When N₂O* decomposition to N₂* and O* on the (0001) face of ruthenium carrying 2.5 acetylacetonate groups per square nanometer (1.59 nm² cell, acac: acetylacetonate) is calculated with optB88-vdW//rev-vdW-DF2 (remark: the same calculation in rev-vdW-DF2 missed its lab check on clean surfaces' barriers; the clean surface's value is doubtful; the clean surface's cell may differ in width), the ΔEa,app (covered − clean), with gas-phase reference states is -0.16 eV.
We ran RPBE + harmonic transition-state theory on rescaled rev-vdW-DF2 geometries and vibrations on near-surface diffusion of S away from the bulk in Si/Ti-terminated TiSi(210) (axes b < c < a, 1.0 S atoms/nm², from its most stable site up to 2.15 Å deep to that on the surface) (remark: not checked against measurements; metastable, as a structure with a displaced host atom lies over 1 eV lower; the saddle leads to a state with a displaced host atom) and found that its log10 k (k in s⁻¹) at 200 °C is 10.5, its log10 k (k in s⁻¹) at 300 °C is 11.0 and its log10 k (k in s⁻¹) at 400 °C is 11.3.
We ran optB88-vdW on rev-vdW-DF2 geometries on an ordered monolayer of the alcohol C18H38O (R-OH → RO* + H*, R = octadecyl, H* on a surface anion) on bare (11̄02) surface of α-Al₂O₃ (remark: this kind of calculation missed its lab check) and found that its packing density with the lower energy per molecule (2.74 vs. 4.11) is 4.11 molecules/nm².
We ran r²SCAN on r²SCAN+rVV10 geometries on a surface O atom (bonded to 2 Ga, and to Zn of the adsorbate; 1.8 Å below the adsorbate-free surface's top heavy atom; one of 2 alike) beside the adsorbed product of the step O-H* + O-ZnEt* → (O)2Zn* + C2H6 (earlier: ZnEt2 binds at O-H and loses Et as C2H6) on hydroxyl-covered β-Ga₂O₃(010) slab with 5.8 terminal and 5.8 bridging OH per nm² of surface (coverage 0.73 per nm²) (remark: the product may have lower forms) and found that its net Bader charge of the oxygen atom in the ground state is -1.28 e, its final-state Bader charge of O, including the core-hole charge is -0.77 e and its range (max − min) of O 1s shifts over like atoms in the initial-state approximation is 0.05 eV.
When Ta-O cleavage by aqueous HO₂⁻ (O-O bond preserved) in a TaO(OH)₂-OTaO(OH)₂ cluster representing Ta₂O₅ (3 further explicit waters, etchant at 1 mol/L, a path on which the metal first binds the new group) is calculated with PBE0-D3(BJ)/SMD//B3LYP-D4 (remark: this method missed its lab check; includes the metal's uptake of water; the metal may hold too few waters; forms with a further bridge, which can be much lower, were left out), the Gibbs free energy of the fourth transition state (2 H transfers) relative to the separated reactants at 25 °C is -92.1 kJ/mol, the free energy of the fourth intermediate referenced to the isolated reactants, bond still whole with a new group other than water on the metal, T = 25 °C is -129.5 kJ/mol and the relative free energy of the product complex (PC) at 25 °C, with the sum of the isolated reactants set to zero is -110.6 kJ/mol.
We ran HSE06 on r²SCAN geometries on an O atom (bonded to 2 In and 1 Ga; 3.08 Å from the defect) at interstitial H (charge -1; as H on metal; nearest metals Ga at 1.7 Å, In at 2.2 Å, In at 2.8 Å, Ga at 2.9 Å and Ga at 3.1 Å) in amorphous InGaO_x (In/Ga = 2/1) (remark: such values missed their lab check; a learned potential made the glass; the structure isn't a minimum in HSE06; usually not the lowest form at this charge) and found that its ¹⁷O quadrupolar coupling constant C_Q is 2.75 MHz.
We ran r2SCAN on (Si, C)-codoped rock-salt Al₀.₇₅Sc₀.₂₅N with 4.17% of the cations replaced by Si and 4.17% of the anions by C (stress-free, one quasi-random Al34Sc12Si2C2N46 cell) (remark: the same calculation in r2SCAN+rVV10 missed its lab check) and found that its relative energy with respect to the wurtzite phase is 252.0 meV per formula unit.
When a free-standing 2.94 nm thick (110) film of MoSi2 in I4/mmm (13 atomic layers, with 5.6 H atoms/nm² adsorbed in an ordered layer on the top face) is calculated with r2SCAN, the H height above the topmost atom of the film is 1.68 Å and the shortest H(ads)–Mo interatomic distance is 1.74 Å.
We ran r²SCAN+rVV10//rev-vdW-DF2 on the reaction Ni(Me-amd)2* + O* → Ni(CH3NC(CH3)NCH2)(Me-amd)* + OH* on Ni(111) (Me-amd: N,N'-dimethylacetamidinate) (remark: the same calculation in rev-vdW-DF2 missed its lab check; its magnetic state may differ from rev-vdW-DF2's; the barrier may be too low, as DFT didn't follow the whole path) and found that its activation energy relative to the separately adsorbed reactants is 1.01 eV.
When a Zn atom (bonded to 4 O; 3.75 Å from the defect) at an O vacancy (charge 0; the missing O was bonded to 3 In; nearest metals In at 1.3 Å, In at 1.7 Å, In at 3.4 Å, Zn at 3.5 Å and In at 3.5 Å) in amorphous In-Zn oxide (In:Zn = 2:1) is calculated with LAK on r²SCAN geometries (remark: such values missed their lab check; a learned potential made the glass; the structure isn't a minimum in HSE06; it may ionize in a larger cell; includes a lasting rearrangement of the glass), the ⁶⁷Zn NMR quadrupolar coupling parameter C_Q is 22.7 MHz.
When titanium disilicide in Cmcm (C49 structure, axes a < c < b, in tension along [100], other stresses relaxed) is calculated with r2SCAN (remark: past the first instability in r2SCAN), the true stress in tension at 15% strain is 23.6 GPa, the true stress in tension at 17.5% strain is 24.3 GPa, the true stress in tension at 20% strain is 24.1 GPa and the true stress in tension at 22.5% strain is 22.9 GPa.
We ran r2SCAN on substitutional Ta on the Zr site in amorphous ZrB₂ (mean over sites) (remark: not checked against measurements; a learned potential made the glass; sites were chosen for an easy hop of the host's atom) and found that its migration barrier into a neighboring Zr vacancy is 2.18 eV.
We ran HSE06 on r²SCAN geometries on an O atom (bonded to 1 In and 2 Ga; 3.07 Å from the defect) at interstitial H (charge -1; as a hydroxyl; nearest metals Zn at 2.4 Å, Ga at 2.5 Å, In at 2.6 Å, Zn at 2.7 Å and Zn at 2.7 Å) in amorphous InGaZnO_x (In/Ga/Zn molar ratio 1/4/1) (remark: such values missed their lab check; a learned potential made the glass; it may ionize in a larger cell; metals trap two of the electrons, and in HSE06 such forms are almost never as stable as charge +1) and found that its ¹⁷O quadrupolar coupling constant C_Q is 5.83 MHz.
When an ordered monolayer of the carboxylic acid C8H8O2 (R-COOH → RCOO* + ½ H2, R = benzyl) on bare Pt(111) substrate (3.75 molecules per nm², 1 per cell) is calculated with optB88-vdW on rev-vdW-DF2 geometries (remark: not checked against measurements), the per-molecule reaction energy ΔEr (from the uncoated surface and gaseous reactant, ΔEr < 0 favorable) is -1.07 eV.
We ran optB88-vdW//rev-vdW-DF2 on the reaction Ni(tmeda)Cl2* + Si* → Ni(tmeda)Cl* + SiCl* on Ni/Si-terminated NiSi(111) precovered with 2.6 Si per nm² (1.54 nm² cell, tmeda: tetramethylethylenediamine) (remark: the same calculation in rev-vdW-DF2 missed its lab check on clean surfaces' barriers; the clean surface's cell may differ in width; the clean surface's value is doubtful; further bonds break past the saddle; it binds differently on the clean surface) and found that its ΔEa,app (covered − clean), with gas-phase reference states is 0.12 eV.
We ran r2SCAN on the 11 O atoms (those within 4 Å of the defect) at an O vacancy holding one H (charge -1; as H on metal; the missing O was bonded to 2 Ga and 1 Zn; nearest metals Ga at 1.7 Å, Ga at 2.0 Å, Zn at 2.2 Å, Ga at 3.6 Å and Ga at 3.6 Å) in amorphous GaZnO_x (Ga/Zn = 1/1) (remark: not checked against measurements; a learned potential made the glass; metals trap two of the electrons; without the cell's charged background, about 0.2 eV higher per unit of positive charge) and found that its mean initial-state chemical shift in O 1s binding energy with respect to the same sites in the defect-free host is -0.13 eV.
We ran HSE06 ΔSCF on r²SCAN geometries on an O atom (of a hydroxyl; neighbours In at 2.16 Å (which has 5 O), In at 2.29 Å (6 O), In at 2.46 Å (6 O); H at 0.972 Å; 0.97 Å from the defect) at interstitial H (charge +1; as a hydroxyl; nearest metals In at 2.7 Å, In at 2.7 Å, In at 2.7 Å, In at 3.2 Å and In at 3.2 Å) in amorphous InGaZnO_x (In/Ga/Zn molar ratio 10/1/1) (remark: a learned potential made the glass; the structure isn't a minimum in HSE06; without the cell's charged background, about 0.2 eV higher per unit of positive charge) and found that its oxygen 1s core-level binding energy minus its mean value in the film without defects is 1.61 eV.
When the reaction Ga-O + NH3 → Ga-NH2 + H-O of one molecule with one Ga-O bond in a-InGaZnO₄ (at one 1.91 Å bond picked for a low transition state, with the attacked Ga bonded to 5 O, and the leaving O to 2 Ga and 1 In at angles of 104° and 105° to the bond, with the molecule beside it, before it reacts) is calculated with r²SCAN+rVV10 (remark: a learned potential made the glass; other bonds change too), the net charge on the attacked Ga by Bader partitioning is 1.94 e, the atoms-in-molecules (AIM) net charge of the leaving oxygen is -1.29 e, the Bader charge on the N atom of the molecule is -1.32 e and the QTAIM charge of the transferred H atom is 0.47 e.
When the etch step (*N)(*O)2SiF + HCl(g) → (*N)(*O)SiClF + *OH (HCl breaking the Si-O back bond) on amorphous Si₂N₂O surface with 1.7 NH₂/nm², 3.4 OH/nm² and 3.4 NH/nm² (at the Si that starts bonded to F at 1.59, O at 1.62, O at 1.62 and N at 1.70 Å, whose 1.62 Å bond breaks, 1.18 nm² cell) is calculated with r²SCAN+rVV10 (remark: this method missed its lab check on barriers; a proton is already shared or passed in the adsorbed state; its edge-sharing tetrahedra may be unusually reactive; one patch of a glass that a learned potential made; one site of one small amorphous model; the surface is metastable, as it has a lower form), the activation barrier relative to the adsorbed reactants is 1.30 eV.
We ran RPBE on r²SCAN geometries on Ni solute in hafnium diboride in P6/mmm (rich limits set by the pure elements or spontaneous vacancies, ignoring other compounds) (remark: the same calculation in r2SCAN missed its lab check; may not be converged with the cell's size; this route is in doubt) and found that its activation energy for Hf-vacancy-mediated diffusion at equilibrium under Hf-rich conditions, referenced to the most stable site is 12.41 eV and its equilibrium activation energy for diffusion by the Hf vacancy mechanism, relative to its most stable site (B-rich limit) is 5.78 eV.
We ran DD-PBE0 on HSE06 geometries on a Sc-on-La substitution (Sc_La) in hexagonal lanthanum oxide in P3̄m1 (charge -1, spin 1/2, about Cs symmetry, nucleus: Sc with 4 O at 2.00 to 2.02 Å, part of the defect, 3.52 Å from the atom with the most spin) (remark: the cell is far too small for this state) and found that its spin density integrated over the atom's Voronoi cell is 0.011 electrons.
When a C atom (bonded to 3 C and Ir) of intact adsorbed (1,5-cyclooctadiene)(ethylcyclopentadienyl)iridium on (111) surface of iridium with 25% of its fcc hollows occupied by oxygen in a 2×2 superstructure (coverage 0.98 per nm²) is calculated with r²SCAN+rVV10, the smallest bonded C–C distance is 1.41 Å, the upper end of the C–C bond-length range is 1.49 Å, the bond length d(C-Ir) is 2.37 Å and the height above the topmost non-hydrogen atom of the adsorbate-free surface is 2.9 Å.
When the aqueous oxidation of the Si-Si bond of SiH(OH)-SiH2 in the ring SiH(OH)(SiH2)5 (a cluster model of amorphous silicon) by peracetic acid (3 further explicit waters, etchant at 1 mol/L, multistep oxidation) is calculated with ωB97M-V/SMD//B3LYP-D4 (remark: this method missed its lab check), the Gibbs free energy of association of the separated reactants into the reactant complex at 25 °C is 17.9 kJ/mol, the ΔG of the adduct intermediate with respect to the separate reactants at 25 °C is 64.9 kJ/mol, the TS2 free energy at 25 °C referenced to infinitely separated reactants (Si-O bond making, Si-Si and O-O bond breaking) is 77.4 kJ/mol and the relative free energy of the product complex (PC) at 25 °C, with the sum of the isolated reactants set to zero is -503.0 kJ/mol.
When the ligand transfer F* + AlCl(CH3)2 → CH3* + AlFCl(CH3), which hands CH3 to a top Mg atom (originally bonded to 5 F; already with 1 CH3 in place of as many F) on MgF2(110) (1.58 nm² cell) is calculated with HSE06-D3(BJ)//r²SCAN+rVV10 (remark: not checked against measurements), the adsorption energy E_ads prior to reaction, with negative values for exothermic adsorption is -2.02 eV.